- cobalt(II) chromate (110) in No. 63, 4.5 Å thick layer: r2SCAN meta-GGA EA 6.14 eV